Simulation summary

| compound | method | remark | formation energy of an Ag vacancy, E_f^vac [eV] | SIA formation energy of Ag [eV] |
|---|---|---|---|---|
| Ag self-diffusion along the Σ11 (113)[1-10] symmetric tilt grain boundary in fcc Ag | RPBE | the same calculation in r2SCAN missed its lab check | 0.58 | 1.52 |